According to r2SCAN+rVV10//rev-vdW-DF2, the reaction MoH2(EtCp)2* → MoH2(cyclo[C(CH2CH2)CHCHCHCH])(EtCp)* + H* on Mo(110) precovered with 9.1 CO per nm² (1.75 nm² surface supercell) (remark: the same calculation in rev-vdW-DF2 missed its lab check on clean surfaces' barriers; an adsorbate's ring lies on the surface, and has nearly left its metal; an adsorbed state may be short-lived; the barrier may be far too high, as the path may not begin at the reactant's lowest pose) has an activation barrier from the adsorbed reactant of 2.66 eV.

According to RPBE//rev-vdW-DF2, the reaction Ir(acac)(CO)2* → Ir(acac)(CO)* + CO* on Ir(111) precovered with 11.2 Al per nm² (1.61 nm² cell, acac: acetylacetonate) (remark: the surface itself rearranges; a bond is so stretched that an adsorbate may be little more than its pieces; the layer rearranges into a higher form than its reference, and a lower one may exist; it may split as it lands; the search may have missed a lower arrangement of the layer; a lower path, on which other bonds change too, may exist; DFT didn't follow the whole path) has an activation barrier from the adsorbed reactant of 0.59 eV.